Within r²SCAN, a two-dimensional (2D) nanosheet of S4 Se4 Sn3 Ta1 (space group Pm) (3-layer) is found to have a work function of 5.54 eV. A slab model of the (110) surface of ordered CoGa0.5Al0.5 (~8 Å thick, outermost Al replaced by Hf) was studied in r²SCAN, where its work function equals 4.32 eV. The (101) facet of Ag1 Cu5 Pt4 (space group P4/mmm) (5.4 Å thick film) was studied in PBEsol, where its work function equals 4.98 eV. The (11-20) surface of MgCo4Ga3 (space group R-3m) (8.1 Å film) was studied in r²SCAN, where its work function equals 4.61 eV. Within PBEsol, the (100) facet of Co5 Ir4 (space group I4/mmm) (7.7 Å thick film) is found to have a work function of 4.69 eV. Within PBEsol, the (010) surface of La2CoMnO6 (space group P21/c) (10.8 Å film) is found to have a work function of 4.59 eV. A slab model of the (001) surface of Mo1 V1 (roughly 12 Å in thickness, corresponding to a {100} face of the cubic parent) was studied in HSE06, where its work function equals 3.97 eV. The (10-10) facet of Al5 Ga1 (space group P-3m1) (9.9 Å thick film) was studied in r2SCAN+D3(BJ), where its work function equals 4.24 eV. Within HSE12s, the (010) facet of Ga2 Ir1 La5 (space group Pbam) (6.0 Å thick film) is found to have a work function of 2.60 eV. A slab model of the (11-20) surface of Au1 Ni1 Sb1 Sn1 (with a thickness of about 10 Å, orientation given in the ordered crystal's own axes) was studied in HSEsol, where its work function equals 4.71 eV. A (10-10) film of Ta2Nb (about 12 Å thick ({211} on the underlying cubic axes), with Zr for the outermost Ta) was studied in r²SCAN, where its work function equals 3.20 eV. Within GAM, the (001) facet of Co1 Ga2 Zr1 (space group Cmcm) (9.5 Å thick film) is found to have a work function of 4.00 eV. Within PBEsol, the (010) facet of Hf1 Pd6 Zn5 (space group Cmmm) (18.1 Å thick film) is found to have a work function of 4.51 eV. The (10-10) facet of Ca1 Ge1 Zn1 (space group P-62m) (6.0 Å thick film) was studied in HISS, where its work function equals 3.11 eV. Within HSE06, the (11-20) surface of TiVMo2N4 (space group P3m1) (7.0 Å film) is found to have a work function of 3.73 eV. Within HSE12s, the (010) facet of As1 Hf1 Rh1 (space group Pnma) (7.8 Å thick film) is found to have a work function of 4.37 eV.